Simulation summary

crystal  system  method  remark  ΔG(separated reactants → reactant complex) at 25 °C [kJ/mol]  free energy of TS1 with respect to the isolated reactants at 25 °C (Si–O formation with 2 H transfers) [kJ/mol]  free energy of the adduct intermediate relative to the isolated reactants at 25 °C [kJ/mol]  ΔG of TS2 vs. separated reactants (Si–O cleavage, 25 °C) [kJ/mol]  relative free energy of the product complex (PC) at 25 °C, with the sum of the isolated reactants set to zero [kJ/mol]
wet-etch step in which aqueous OH⁻ and N(CH3)4⁺ together break the Si-O bond of the SiO2 model Si(OSiH3)(OH)F-OSiH3  explicit solvation by 3 extra waters, 1 molar etchant in preassociated form, associative channel  LC-ωPBE-D3(BJ)/SMD//B3LYP-D4  this method missed its lab check  -34.2  28.4  -27.5  6.3  -30.3